S3W (No. 130) was studied in rev-vdW-DF2, where its E_form equals -0.41 eV atom⁻¹.
Within PET-OMat-S (machine-learned potential), AsGa2N (No. 26) is found to have an E_form of -0.21 eV atom⁻¹.